C2N2S3 (Pnma), on the lattice of C2N2Se3 by GW (G0W0@r²SCAN) → calculated band gap 5.24 eV
Pd5AgSe (P4/mmm, tetragonal) by PBEsol+DMFT → calculated band gap 0.00 eV
Sr2TeSe2 (I4/mmm, tetragonal) by GLLB-SC → calculated band gap 1.62 eV
In3Se4 (R-3m, rhombohedral), pressure: 2 GPa by HSE06+D3(BJ) → calculated band gap 0.00 eV [experimental value: In3Se4 (phase not stated): optical gap = 0.55 eV (approximate, self-doped n-type)]
ordered Sr0.25Ba0.75Au (P3m1, trigonal) by LDA → calculated band gap 0.00 eV
Ti2V2C3 (R3m, rhombohedral), pressure: 12 GPa by HSE06 → calculated band gap 0.00 eV
Nb2O5 (Pmma, orthorhombic) by HSE06 → calculated band gap 2.70 eV [experimental value: Nb2O5 (U3O8 type): band gap = 3.3 eV]
In4AlN3As2 (Cm, monoclinic), uniaxial [010] strain of +2%, laterally clamped by r2SCAN → calculated band gap 0.00 eV
ZrTaFe3Co (R3m, rhombohedral) by PBEsol → calculated band gap 0.00 eV
Sc4CAs2 (I4/mmm, tetragonal) by HSEsol → calculated band gap 0.00 eV
S (C2221, orthorhombic) by HSE06+D3(BJ) → calculated band gap 2.68 eV [experimental value: S (Fddd): band gap = 2.65 eV (direct)]
Si4C3Ge (Pm, monoclinic), under +3.6% shear between [100] and [010] by r2SCAN → calculated band gap 0.00 eV
Cs2YScSe4 (P-3m1, trigonal), (11-20) in-plane biaxial strain of +3.6% by BEEF-vdW → calculated band gap 1.55 eV
Na2CdBr4 (Cmmm, orthorhombic), -1.5% [001] uniaxial strain by HSE06 → calculated band gap 4.38 eV
Sc2LiAgSe4 (Ima2) by r²SCANh → calculated band gap 1.51 eV
CdBeSSe (R3m, rhombohedral) by v2-sregTM → calculated band gap 1.31 eV